Calculations on orthorhombic BaCa2Rh (Cmcm) with r²SCAN yield a L* (CIELAB colour) of 77, a CIE 1976 a* coordinate of 1, a CIE 1976 b* coordinate of 2 and a CIELAB chroma C* of 2.
With r²SCAN, we obtain for tetragonal CoRhV2 (P4/mmm) a L* (CIELAB colour) of 82, a CIE 1976 a* coordinate of 1, a CIE 1976 b* coordinate of -2 and a CIELAB chroma C* of 2.
Calculations on tetragonal La2Pd3RhSi4 (P-4m2) with r²SCAN yield a L* (CIELAB colour) of 74, a CIE 1976 a* coordinate of 5, a CIE 1976 b* coordinate of 1 and a CIELAB chroma C* of 5.
With r²SCAN, we obtain for tetragonal MnRuTaTi (P4mm) a L* (CIELAB colour) of 81, a CIE 1976 a* coordinate of -2, a CIE 1976 b* coordinate of -1 and a CIELAB chroma C* of 2.
Calculations on Ti2CoRh (P4/mmm) with r²SCAN yield a L* (CIELAB colour) of 73, a CIE 1976 a* coordinate of 3, a CIE 1976 b* coordinate of -6 and a CIELAB chroma C* of 6.
With r²SCAN, we obtain for tetragonal Ga3LaZn4 (P4/mmm) a L* (CIELAB colour) of 80, a CIE 1976 a* coordinate of -2, a CIE 1976 b* coordinate of -4 and a CIELAB chroma C* of 4.
Calculations on orthorhombic Cu2LaZn10 (Fmmm) with r²SCAN yield a L* (CIELAB colour) of 87, a CIE 1976 a* coordinate of -1, a CIE 1976 b* coordinate of 1 and a CIELAB chroma C* of 1.
Calculations on monoclinic ordered ScHf2.5Zr2.5 (C2/m) with r²SCAN yield a L* (CIELAB colour) of 78, a CIE 1976 a* coordinate of 2, a CIE 1976 b* coordinate of 6 and a CIELAB chroma C* of 6.
With r²SCAN, we obtain for tetragonal Au2BaGaGe (P4/nmm) a L* (CIELAB colour) of 80, a CIE 1976 a* coordinate of -3, a CIE 1976 b* coordinate of 7 and a CIELAB chroma C* of 8.
With r²SCAN, we obtain for Ca2CoZnN (P4/mmm) a L* (CIELAB colour) of 73, a CIE 1976 a* coordinate of 0.00, a CIE 1976 b* coordinate of 3 and a CIELAB chroma C* of 3.
With r²SCAN, we obtain for hexagonal Fe6Si6Y (P6/mmm) a L* (CIELAB colour) of 76, a CIE 1976 a* coordinate of -2, a CIE 1976 b* coordinate of 5 and a CIELAB chroma C* of 6.
With r²SCAN, we obtain for monoclinic Ag3LaMg9 (C2/m) a L* (CIELAB colour) of 88, a CIE 1976 a* coordinate of 0.00, a CIE 1976 b* coordinate of 5 and a CIELAB chroma C* of 5.
Calculations on hexagonal Ga4Pt6Y (P-6m2) with r²SCAN yield a L* (CIELAB colour) of 78, a CIE 1976 a* coordinate of 1, a CIE 1976 b* coordinate of 4 and a CIELAB chroma C* of 4.
Calculations on cubic IrRuTi2 (Fm-3m) with r²SCAN yield a L* (CIELAB colour) of 78, a CIE 1976 a* coordinate of 2, a CIE 1976 b* coordinate of -3 and a CIELAB chroma C* of 3.
Calculations on tetragonal Nb2O7Sr3 (I4/mmm) with r²SCAN yield a L* (CIELAB colour) of 31, a CIE 1976 a* coordinate of 44, a CIE 1976 b* coordinate of 14 and a CIELAB chroma C* of 46.
Calculations on Sr2LaMg9 (R-3m) with r²SCAN yield a L* (CIELAB colour) of 82, a CIE 1976 a* coordinate of 5, a CIE 1976 b* coordinate of 0.00 and a CIELAB chroma C* of 5.